Calculated properties

Within HSE12, substitutional Mg on the Bi site (Mg(Bi)) in Sc₄ZrNi₂Bi (space group Fmmm, No. 69) (1 in 4) is found to have a DOS near EF (about ±0.4 eV) of 0.502 states/eV per atom.